Calculations on the reaction Sn-O + HF → Sn-F + H-O of one molecule with one Sn-O bond in amorphous SnO2 (at one 2.05 Å bond picked as typical, with the attacked Sn bonded to 6 O, and the leaving O to 3 Sn at angles of 102° and 130° to the bond) with PBE0-D3(BJ) on r²SCAN+rVV10 geometries (remark: a learned potential made the glass) yield a calculated Γ-point band gap of the cell before the molecule is introduced of 3.08 eV.
Calculations on the reaction Si-CH3 + H2O → Si-OH + CH4 of one molecule with one Si-CH3 bond in porous organosilicate glass (SiCOH) with two methyl groups to three Si (modelled as Si27C18O45H54) (at one 1.84 Å bond picked as typical, with the attacked Si bonded to 3 O and 1 C, and the leaving C to 3 H and 1 Si at angles of 110°, 111° and 111° to the bond) with PBE0-D3(BJ) on r²SCAN+rVV10 geometries (remark: the glass is a bond-switching model) yield a calculated Γ-point band gap of the cell before the molecule is introduced of 7.70 eV, a calculated band gap E_g of the simulation cell (Γ point, pre-reactive complex) of 7.60 eV, a calculated zone-centre energy gap of the cell at the reaction's saddle point of 7.30 eV and a calculated Γ-point electronic gap of the cell in the reaction's final state of 7.73 eV.
Calculations on the reaction Al-N + HCl → Al-Cl + H-N of one molecule with one Al-N bond in AlN glass (at one 1.86 Å bond picked for a low transition state and for a low product, with the attacked Al bonded to 4 N, and the leaving N to 4 Al at angles of 86°, 107° and 162° to the bond) with PBE0-D3(BJ) on r²SCAN+rVV10 geometries (remark: a learned potential made the glass) yield a calculated Γ-point band gap of the cell before the molecule is introduced of 4.21 eV.
Calculations on the reaction Si-N + HF → Si-F + H-N of one molecule with one Si-N bond in amorphous SiCN:H with a hydrogen content of 39 at.% (simulation cell Si₃₆N₂₂C₂₈H₅₄) (at one 1.77 Å bond picked as typical, with the attacked Si bonded to 1 N and 3 C, and the leaving N to 3 Si at angles of 113° and 119° to the bond) with PBE0-D3(BJ) on r²SCAN+rVV10 geometries (remark: the glass is a bond-switching model) yield a calculated Γ-point band gap of the cell before the molecule is introduced of 5.49 eV, a calculated band gap E_g of the simulation cell (Γ point, pre-reactive complex) of 5.54 eV and a calculated Γ-point electronic gap of the cell in the reaction's final state of 5.46 eV.
Calculations on the reaction La-O + H2O → La-OH + H-O of one molecule with one La-O bond in LaAlO₃ glass (at one 2.5 Å bond picked as typical, with the attacked La bonded to 8 O, and the leaving O to 1 Al and 3 La at angles of 92°, 98° and 104° to the bond) with PBE0-D3(BJ) on r²SCAN+rVV10 geometries (remark: a learned potential made the glass; the attacked bond doesn't fully break) yield a calculated Γ-point electronic gap of the cell in the reaction's final state of 6.02 eV.
Calculations on the reaction Si-O + CH3OH → Si-OCH3 + H-O of one molecule with one Si-O bond in SiO₂ glass (at one 1.63 Å bond picked for a low transition state, with the attacked Si bonded to 4 O, and the leaving O to 2 Si at an angle of 125° to the bond) with PBE0-D3(BJ) on r²SCAN+rVV10 geometries (remark: a learned potential made the glass) yield a calculated Γ-point band gap of the cell before the molecule is introduced of 8.24 eV, a calculated band gap E_g of the simulation cell (Γ point, pre-reactive complex) of 8.04 eV, a calculated zone-centre energy gap of the cell at the reaction's saddle point of 8.02 eV and a calculated Γ-point electronic gap of the cell in the reaction's final state of 8.07 eV.
Calculations on the reaction Al-O + H2O → Al-OH + H-O of one molecule with one Al-O bond in Al₂O₃ glass (at one 1.78 Å bond picked as typical, with the attacked Al bonded to 5 O, and the leaving O to 3 Al at angles of 129° and 136° to the bond) with PBE0-D3(BJ) on r²SCAN+rVV10 geometries (remark: a learned potential made the glass; the attacked bond doesn't fully break; a higher saddle may lie on the way) yield a calculated zone-centre energy gap of the cell at the reaction's saddle point of 6.10 eV.
With PBE0-D3(BJ) on r²SCAN+rVV10 geometries, we obtain for the reaction S-S + HF → S-F + H-S of one molecule with one S-S bond in GeS₂ glass (at one 2.02 Å bond picked for a low product and as typical, with the attacked S bonded to 1 S and 1 Ge, and the leaving S to 1 S and 1 Ge at an angle of 105° to the bond) (remark: a learned potential made the glass) a calculated Γ-point band gap of the cell before the molecule is introduced of 3.00 eV, a calculated band gap E_g of the simulation cell (Γ point, pre-reactive complex) of 2.98 eV, a calculated zone-centre energy gap of the cell at the reaction's saddle point of 2.98 eV and a calculated Γ-point electronic gap of the cell in the reaction's final state of 3.02 eV.
Calculations on the reaction Si-O + H2O → Si-OH + H-O of one molecule with one Si-O bond in amorphous HfSiO4 (at one 1.65 Å bond picked for a low transition state, with the attacked Si bonded to 4 O, and the leaving O to 1 Si and 2 Hf at angles of 102° and 127° to the bond) with PBE0-D3(BJ) on r²SCAN+rVV10 geometries (remark: a learned potential made the glass; the highest of 2 saddles; the attacked bond doesn't fully break; a higher saddle may lie on the way) yield a calculated zone-centre energy gap of the cell at the reaction's saddle point of 6.90 eV.
With PBE0-D3(BJ) on r²SCAN+rVV10 geometries, we obtain for the reaction Si-O + H2 → Si-H + H-O of one molecule with one Si-O bond in amorphous SiOCN with 11% H (modelled as Si40O40N18C10H14) (at one 1.63 Å bond picked as typical, with the attacked Si bonded to 2 O, 1 N and 1 C, and the leaving O to 2 Si at an angle of 126° to the bond) (remark: the glass is a bond-switching model; the attacked bond doesn't fully break) a calculated zone-centre energy gap of the cell at the reaction's saddle point of 6.34 eV and a calculated Γ-point electronic gap of the cell in the reaction's final state of 6.07 eV.
With PBE0-D3(BJ) on r²SCAN+rVV10 geometries, we obtain for the reaction Si-C + HF → Si-F + H-C of one molecule with one Si-C bond in H-free amorphous silicon oxycarbide with 9 at.% C (Si₄₂C₁₀O₆₄ model) (at one 1.89 Å bond picked as typical, with the attacked Si bonded to 2 O and 2 C, and the leaving C to 4 Si at angles of 82°, 112° and 120° to the bond) (remark: the glass is a bond-switching model) a calculated Γ-point band gap of the cell before the molecule is introduced of 6.84 eV, a calculated band gap E_g of the simulation cell (Γ point, pre-reactive complex) of 6.82 eV, a calculated zone-centre energy gap of the cell at the reaction's saddle point of 6.82 eV and a calculated Γ-point electronic gap of the cell in the reaction's final state of 6.86 eV.
Calculations on the reaction Si-O + HF → Si-F + H-O of one molecule with one Si-O bond in Hf₂Si₂O₅N₂ glass (at one 1.6 Å bond picked for a low transition state, with the attacked Si bonded to 3 O and 1 N, and the leaving O to 1 Si and 1 Hf at an angle of 137° to the bond) with r²SCAN+rVV10 (remark: a learned potential made the glass) yield a calculated Γ-point band gap of the cell before the molecule is introduced of 3.23 eV and a calculated band gap E_g of the simulation cell (Γ point, pre-reactive complex) of 3.25 eV.
Calculations on the reaction Si-O + HF → Si-F + H-O of one molecule with one Si-O bond in organosilicate glass (SiCOH) with CH3/Si = 1/3 (Si₃₀C₁₀O₅₅H₃₀ model) (at one 1.61 Å bond picked as typical, with the attacked Si bonded to 4 O, and the leaving O to 2 Si at an angle of 132° to the bond) with PBE0-D3(BJ) on r²SCAN+rVV10 geometries (remark: the glass is a bond-switching model; the highest of 2 saddles) yield a calculated zone-centre energy gap of the cell at the reaction's saddle point of 7.91 eV.
Calculations on the reaction Si-N + H2S → Si-SH + H-N of one molecule with one Si-N bond in hydrogenated amorphous silicon nitride (SiN:H) with 20% H (modelled as Si44N62H26) (at one 1.77 Å bond picked as typical, with the attacked Si bonded to 1 H and 3 N, and the leaving N to 3 Si at angles of 106° and 126° to the bond) with r²SCAN+rVV10 (remark: the glass is a bond-switching model; the highest of 2 saddles; a higher saddle may lie on the way) yield a calculated zone-centre energy gap of the cell at the reaction's saddle point of 3.55 eV.
Calculations on the reaction Si-Si + H2 → Si-H + H-Si of one molecule with one Si-Si bond in hydrogenated amorphous silicon carbide (SiC:H) with 42% H (modelled as Si40C44H60) (at one 2.4 Å bond picked for a low transition state, with the attacked Si bonded to 3 C and 1 Si, and the leaving Si to 3 C and 1 Si at angles of 96°, 101° and 118° to the bond) with PBE0-D3(BJ) on r²SCAN+rVV10 geometries (remark: the glass is a bond-switching model; the highest of 2 saddles) yield a calculated zone-centre energy gap of the cell at the reaction's saddle point of 4.24 eV.
Calculations on the reaction Si-N + HCl → Si-Cl + H-N of one molecule with one Si-N bond in Si₃N₄ glass (at one 1.68 Å bond picked as typical, with the attacked Si bonded to 4 N, and the leaving N to 3 Si at angles of 126° and 137° to the bond) with PBE0-D3(BJ) on r²SCAN+rVV10 geometries (remark: a learned potential made the glass; the molecule splits at another bond first; the attacked bond doesn't fully break) yield a calculated Γ-point electronic gap of the cell in the reaction's final state of 5.09 eV.
With PBE0-D3(BJ) on r²SCAN+rVV10 geometries, we obtain for the reaction Si-O + HF → Si-F + H-O of one molecule with one Si-O bond in Al₂SiO₅ glass (at one 1.61 Å bond picked for a low product, with the attacked Si bonded to 4 O, and the leaving O to 1 Si and 1 Al at an angle of 155° to the bond) (remark: a learned potential made the glass; the molecule splits at another bond first) a calculated Γ-point electronic gap of the cell in the reaction's final state of 6.17 eV.
Calculations on the reaction Al-O + H2O → Al-OH + H-O of one molecule with one Al-O bond in Zr₂Al₂O₇ glass (at one 1.75 Å bond picked for a low transition state, with the attacked Al bonded to 4 O, and the leaving O to 2 Al and 1 Zr at angles of 108° and 112° to the bond) with r²SCAN+rVV10 (remark: a learned potential made the glass) yield a calculated Γ-point band gap of the cell before the molecule is introduced of 4.17 eV.
With PBE0-D3(BJ) on r²SCAN+rVV10 geometries, we obtain for the reaction Si-O + HF → Si-F + H-O of one molecule with one Si-O bond in Si₃₀B₈O₇₂ glass (a borosilicate with cation ratio B:Si = 4:15) (at one 1.62 Å bond picked for a low transition state, with the attacked Si bonded to 4 O, and the leaving O to 2 Si at an angle of 130° to the bond) (remark: the glass is a bond-switching model) a calculated Γ-point band gap of the cell before the molecule is introduced of 8.24 eV and a calculated band gap E_g of the simulation cell (Γ point, pre-reactive complex) of 8.23 eV.
Calculations on the reaction Si-N + H2O → Si-OH + H-N of one molecule with one Si-N bond in silicon-rich a-SiN:H ([H] = 13 at.%, cell composition Si₅₂N₅₆H₁₆) (at one 1.73 Å bond picked as typical, with the attacked Si bonded to 1 H, 2 N and 1 Si, and the leaving N to 3 Si at angles of 108° and 127° to the bond) with r²SCAN+rVV10 (remark: the glass is a bond-switching model; the attacked bond doesn't fully break) yield a calculated zone-centre energy gap of the cell at the reaction's saddle point of 2.43 eV and a calculated Γ-point electronic gap of the cell in the reaction's final state of 2.39 eV.
With r²SCAN+rVV10, we obtain for the reaction Ti-O + NH3 → Ti-NH2 + H-O of one molecule with one Ti-O bond in TiO₂ glass (at one 1.92 Å bond picked as typical, with the attacked Ti bonded to 6 O, and the leaving O to 3 Ti at angles of 97° and 155° to the bond) (remark: a learned potential made the glass; the attacked bond doesn't fully break) a calculated zone-centre energy gap of the cell at the reaction's saddle point of 2.84 eV and a calculated Γ-point electronic gap of the cell in the reaction's final state of 2.84 eV.
With PBE0-D3(BJ) on r²SCAN+rVV10 geometries, we obtain for the reaction Nb-O + H2O → Nb-OH + H-O of one molecule with one Nb-O bond in Nb₂O₅ glass (at one 2.05 Å bond picked as typical, with the attacked Nb bonded to 7 O, and the leaving O to 2 Nb at an angle of 110° to the bond) (remark: a learned potential made the glass; the attacked bond doesn't fully break) a calculated zone-centre energy gap of the cell at the reaction's saddle point of 4.91 eV and a calculated Γ-point electronic gap of the cell in the reaction's final state of 4.86 eV.
Calculations on the reaction Ga-O + H2 → Ga-H + H-O of one molecule with one Ga-O bond in InGaZnO₄ glass (at one 2.01 Å bond picked as typical, with the attacked Ga bonded to 5 O, and the leaving O to 2 Ga and 2 Zn at angles of 89°, 106° and 126° to the bond) with r²SCAN+rVV10 (remark: a learned potential made the glass) yield a calculated Γ-point band gap of the cell before the molecule is introduced of 1.49 eV and a calculated band gap E_g of the simulation cell (Γ point, pre-reactive complex) of 1.52 eV.
Calculations on the reaction Si-N + HF → Si-F + H-N of one molecule with one Si-N bond in amorphous SiCN:H with a hydrogen content of 21 at.% (simulation cell Si₄₆N₃₂C₂₆H₂₈) (at one 1.73 Å bond picked as typical, with the attacked Si bonded to 2 N and 2 C, and the leaving N to 3 Si at angles of 121° and 122° to the bond) with PBE0-D3(BJ) on r²SCAN+rVV10 geometries (remark: the glass is a bond-switching model; this glass's gap and easiest reactions may be those of defects; the attacked bond doesn't fully break) yield a calculated Γ-point electronic gap of the cell in the reaction's final state of 4.68 eV.
With PBE0-D3(BJ) on r²SCAN+rVV10 geometries, we obtain for the reaction P-O + NH3 → P-NH2 + H-O of one molecule with one P-O bond in Si₂₈B₆P₄O₇₅ glass (a borophosphosilicate with Si, B and P in the atomic proportions 14:3:2) (at one 1.57 Å bond picked as typical, with the attacked P bonded to 4 O, and the leaving O to 1 P and 1 Si at an angle of 138° to the bond) (remark: the glass is a bond-switching model; the highest of 2 saddles; the H passes by way of another atom; a higher saddle may lie on the way) a calculated zone-centre energy gap of the cell at the reaction's saddle point of 6.75 eV.
With r²SCAN+rVV10, we obtain for the reaction Si-O + HCl → Si-Cl + H-O of one molecule with one Si-O bond in Si₃₂C₁₆O₄₈H₃₂ supercell representing OSG (SiCOH) with one CH₂ bridge per three oxygen bridges (at one 1.62 Å bond picked as typical, with the attacked Si bonded to 3 O and 1 C, and the leaving O to 2 Si at an angle of 142° to the bond) (remark: the glass is a bond-switching model; the highest of 2 saddles; the attacked bond doesn't fully break; a higher saddle may lie on the way) a calculated zone-centre energy gap of the cell at the reaction's saddle point of 4.92 eV.
With PBE0-D3(BJ) on r²SCAN+rVV10 geometries, we obtain for the reaction B-N + NH3 → B-NH2 + H-N of one molecule with one B-N bond in amorphous SiBCN with 8 at.% H (Si₂₈B₂₄N₅₄C₈H₁₀ model) (at one 1.48 Å bond picked for a low transition state, with the attacked B bonded to 2 N and 1 C, and the leaving N to 2 B and 1 Si at angles of 102° and 112° to the bond) (remark: the glass is a bond-switching model; this glass's gap and easiest reactions may be those of defects) a calculated Γ-point band gap of the cell before the molecule is introduced of 4.30 eV and a calculated band gap E_g of the simulation cell (Γ point, pre-reactive complex) of 4.23 eV.
Calculations on the reaction La-O + HF → La-F + H-O of one molecule with one La-O bond in amorphous La2Si2O7 (at one 2.38 Å bond picked for a low transition state, with the attacked La bonded to 6 O, and the leaving O to 1 Si and 2 La at angles of 105° and 138° to the bond) with PBE0-D3(BJ) on r²SCAN+rVV10 geometries (remark: a learned potential made the glass) yield a calculated Γ-point band gap of the cell before the molecule is introduced of 6.59 eV.
With PBE0-D3(BJ) on r²SCAN+rVV10 geometries, we obtain for the reaction Si-O + NH3 → Si-NH2 + H-O of one molecule with one Si-O bond in amorphous SiO2 with one OH group to six Si (modelled as Si36O75H6) (at one 1.63 Å bond picked for a low transition state, with the attacked Si bonded to 4 O, and the leaving O to 2 Si at an angle of 138° to the bond) (remark: the glass is a bond-switching model) a calculated Γ-point band gap of the cell before the molecule is introduced of 8.26 eV, a calculated band gap E_g of the simulation cell (Γ point, pre-reactive complex) of 7.77 eV, a calculated zone-centre energy gap of the cell at the reaction's saddle point of 7.28 eV and a calculated Γ-point electronic gap of the cell in the reaction's final state of 7.51 eV.
With r²SCAN+rVV10, we obtain for the reaction Si-O + HF → Si-F + H-O of one molecule with one Si-O bond in amorphous Si2N2O (at one 1.64 Å bond picked as typical, with the attacked Si bonded to 1 O and 3 N, and the leaving O to 2 Si at an angle of 122° to the bond) (remark: a learned potential made the glass; the attacked bond doesn't fully break) a calculated Γ-point electronic gap of the cell in the reaction's final state of 4.09 eV.
With PBE0-D3(BJ) on r²SCAN+rVV10 geometries, we obtain for the reaction Si-Si + H2O → Si-OH + H-Si of one molecule with one Si-Si bond in amorphous hydrogenated silicon with 10 at.% hydrogen content (simulated as H₁₂Si₁₀₈) (at one 2.43 Å bond picked for a low transition state and for a low product, with the attacked Si bonded to 4 Si, and the leaving Si to 4 Si at angles of 62°, 91° and 119° to the bond) (remark: a learned potential made the glass; the highest of 2 saddles) a calculated zone-centre energy gap of the cell at the reaction's saddle point of 1.40 eV.
With PBE0-D3(BJ) on r²SCAN+rVV10 geometries, we obtain for the reaction Y-O + HF → Y-F + H-O of one molecule with one Y-O bond in Y₂Si₂O₇ glass (at one 2.19 Å bond picked as typical, with the attacked Y bonded to 7 O, and the leaving O to 1 Si and 2 Y at angles of 97° and 123° to the bond) (remark: a learned potential made the glass) a calculated Γ-point band gap of the cell before the molecule is introduced of 6.63 eV.